Rb2TeSe2 (#44)
functional: r2SCAN+rVV10
effective mass of electrons: 0.31 m₀

Rb6InP3S14 (#15)
functional: r2SCAN+rVV10
effective mass of electrons: 6.80 m₀